## ordered CoGe0.5Si0.5 [P2_1]
r2SCAN meta-GGA results
remark: metallic, and in good metals electrons carry most of the heat
Pugh ratio (K/G): 1.96
longitudinal elastic wave velocity (v_l): 6.60 km/s
transverse sound velocity: 3.63 km/s
mean acoustic wave velocity: 4.05 km/s
Debye temperature: 538 K
minimum lattice thermal conductivity: 1.5 W/m-K

## Ca5MgTe6 [C2/m]
r2SCAN+rVV10 results
Pugh ratio (K/G): 1.56
longitudinal elastic wave velocity (v_l): 4.24 km/s
transverse sound velocity: 2.49 km/s
mean acoustic wave velocity: 2.76 km/s
Debye temperature: 262 K
minimum lattice thermal conductivity: 0.52 W/m-K

## Y2B5 [P2_1/c]
r2SCAN meta-GGA results
remark: metallic, and in good metals electrons carry most of the heat
Pugh ratio (K/G): 1.27
longitudinal elastic wave velocity (v_l): 7.80 km/s
transverse sound velocity: 4.83 km/s
mean acoustic wave velocity: 5.33 km/s
Debye temperature: 684 K
minimum lattice thermal conductivity: 1.8 W/m-K

## Gd5Ru2O12 [C2/m]
r2SCAN meta-GGA results
Pugh ratio (K/G): 2.33
longitudinal elastic wave velocity (v_l): 5.79 km/s
transverse sound velocity: 3.02 km/s
mean acoustic wave velocity: 3.38 km/s
Debye temperature: 422 K
minimum lattice thermal conductivity: 1.2 W/m-K